{"compound": "NaLiGe2Ta2O10", "space_group": "C2", "method": "r²SCAN", "remark": "doubtful: it includes the strain energy of another functional's geometry", "energy relative to the composition-weighted average of NaGeTaO5 and LiGeTaO5 in their C2/c forms [meV/atom]": 17.40}